Simulation summary

[harmonic transition-state theory on rev-vdW-DF2] the reaction cyclo[C(CH3)CH2CH2CH2CH2CH]* → cyclo[C(CH3)CH2CH2CH2CHCH]* + H* on Mo(110) (remark: this method missed its lab check on barriers): log10 kf(200 °C) in s⁻¹ = 12.6, log10 kf(300 °C) in s⁻¹ = 12.7, log10 kf(400 °C) in s⁻¹ = 12.8, log10 kb (s⁻¹ per site, unit coverages) at 300 °C = 6.7, log10 of the reaction probability per incident gas molecule at 300 °C = 0.0
[harmonic transition-state theory on optB88-vdW//rev-vdW-DF2] the reaction CH2C(C)O* → CH2* + CCO* on Ru(0001) (remark: the same calculation in rev-vdW-DF2 missed its lab check on barriers): log10 kf(200 °C) in s⁻¹ = 8.1, log10 kf(300 °C) in s⁻¹ = 9.1, log10 kf(400 °C) in s⁻¹ = 9.8, log10 kb (s⁻¹ per site, unit coverages) at 300 °C = 4.6